DFT results

compound; system; functional; remark; result
pristine W(110); "reaction Hf(OtBu)4 → Hf(OtBu)3* + OtBu* (Hf(OtBu)4 = tetrakis(tert-butoxo)hafnium) at a full inhibitor layer of butanethiol (bound by BuSH → C4H9* + S* + ½ H2; 2.7 per nm²), slab cell with a surface area of 1.48 nm²"; rev-vdW-DF2//r2SCAN+rVV10; "not checked against measurements; the inhibitors move aside, over an unknown barrier"; "saddle-point energy relative to the isolated reactants 2.69 eV; activation energy from the adsorbed state 3.49 eV; inhibitor-induced shift in transition-state energy (inhibited minus uninhibited surface, each at its best site) 4.92 eV; reaction energy before product desorption, relative to the separated reactants 1.53 eV"
pristine Cu(111); "reaction Hf(NMe2)4 → C8H23HfN4* + H* (by C-H scission; Hf(NMe2)4 = tetrakis(dimethylamido)hafnium) at a full inhibitor layer of pyrrole (bound by pyrrole → C4H4N* + ½ H2; 4.0 per nm²), slab cell with a surface area of 1.48 nm²"; optB88-vdW//r2SCAN+rVV10; "not checked against measurements; the inhibitors move aside, over an unknown barrier"; "saddle-point energy relative to the isolated reactants -0.20 eV; activation energy from the adsorbed state 0.86 eV; reaction energy before product desorption, relative to the separated reactants -0.57 eV"
hydrogenated silicon-rich silicon nitride (SRN, a-SiN:H, H atomic fraction 13%) represented by Si52N56H16; reaction Si-H + H2O → Si-OH + H2 of one molecule with one Si-H bond, lowest located in a site search for this bond type; r2SCAN on r2SCAN+rVV10 geometries; "barely checked against measurements; the glass is a bond-switching model; probably about 0.2 eV too low, to judge by coupled cluster on molecules"; relative TS energy ΔETS (w.r.t. the gas-phase reactant and guest-free glass) 0.87 eV
amorphous SiO2 film surface with an areal OH density of 4.1/nm²; "reaction [C4H10O2Si]H* + MoCl5 → [C4H10O2Si]MoCl4* + HCl at a full inhibitor layer of butyltrihydroxysilane (bound by Si(nBu)(OH)3 + H* → SiC4H11O2* + H2O; 2.8 per nm²), less one molecule per cell,, slab cell with a surface area of 1.45 nm²"; r2SCAN+rVV10; "not checked against measurements; an unconfirmed saddle; one patch of a glass that a learned potential made; the slab has a lower form"; "saddle-point energy relative to the isolated reactants -0.24 eV; activation energy from the adsorbed state 1.16 eV"
amorphous HfO2 film surface with an areal OH density of 6.7/nm²; "reaction [C4H9S]* + HfCp2Cl2 → Cl* + [C4H9S]Hf(C5H5)2Cl (HfCp2Cl2 = dichlorobis(cyclopentadienyl)hafnium) at a full inhibitor layer of butanethiol (bound by BuSH + OH* → C4H9S* + H2O; 3.3 per nm²), slab cell with a surface area of 1.19 nm²"; r2SCAN+rVV10; "not checked against measurements; an unconfirmed saddle; one patch of a glass that a learned potential made"; "saddle-point energy relative to the isolated reactants 0.04 eV; activation energy from the adsorbed state 0.87 eV"
P2O5-SiO2 glass with an atomic ratio Si:P of 8:1 (model composition Si32P4O74); reaction P-O + HCl → P-Cl + H-O of one molecule with one P-O bond, one bond selected for low ETS, r = 1.6 Å, CN(attacked P) = 4 O, CN(leaving O) = 2 P, θ(P–O–P) = 133°; rev-vdW-DF2 on r2SCAN+rVV10 geometries; "barely checked against measurements; the glass is a bond-switching model; other bonds change too; probably about 0.2 eV too low, to judge by coupled cluster on molecules; the highest of 2 saddles; a higher saddle may lie on the way"; "relative TS energy ΔETS (w.r.t. the gas-phase reactant and guest-free glass) 1.21 eV; ETS − E(lowest state of the molecule beside the bond) 1.38 eV"
amorphous Si3N4 with 4.3 NH2 and 4.3 NH per nm²; "reaction N-H* + MoCl5 → N-MoCl4* + HCl at a full inhibitor layer of CF3C2H4SH (bound by CF3C2H4SH + NH2* → C3H4SF3* + NH3; 3.4 per nm²), 1.16 nm² cell"; optB88-vdW//r2SCAN+rVV10; "not checked against measurements; from a constrained structure, not a true saddle; its edge-sharing tetrahedra may be unusually reactive; one patch of a glass that a learned potential made; the slab has a lower form"; "saddle-point energy relative to the isolated reactants 0.53 eV; activation energy from the adsorbed state 1.32 eV; inhibitor-induced shift in transition-state energy (inhibited minus uninhibited surface, each at its best site) 1.55 eV"
bare Ru(0001); "reaction HfCp(NMe2)3 → C11H22HfN3* + H* (by C-H scission; HfCp(NMe2)3 = (cyclopentadienyl)tris(dimethylamido)hafnium) at a full inhibitor layer of HCOOH (bound by HCOOH → CHO2* + ½ H2; 7.6 per nm²), 1.57 nm² cell"; r2SCAN+rVV10; "not checked against measurements; an unconfirmed saddle; the inhibitors move aside, over an unknown barrier"; "saddle-point energy relative to the isolated reactants 0.05 eV; activation energy from the adsorbed state 1.17 eV; inhibitor-induced shift in transition-state energy (inhibited minus uninhibited surface, each at its best site) 3.10 eV"